| Formula | Case | Theory | Remark | Stable charge state at the Ge VBM [e] | Stable defect charge at the n-type limit of the Ge gap (E_F = E_CBM) [e] |
|---|---|---|---|---|---|
| H_i close to the Ge(001)–Al₂O₃ boundary | 1.8 Å into the amorphous Al2O3 from interface 1, the upper (001) face of Ge against Al2O3, bonded to 1 O at charge +1, bonded to 1 O at charge -1 | HISS | one site in one model; shallow levels aren't counted; the H stays a proton, with its electrons on the stack's own atoms | 1 | -1 |
| a Ge vacancy near the interface of pseudomorphic Ge on Si(001) | 8.0 Å into the Ge from interface 1, at a site bonded to 4 Ge | HSE06 hybrid DFT | one site in one model; shallow levels aren't counted | 0.00 | -2 |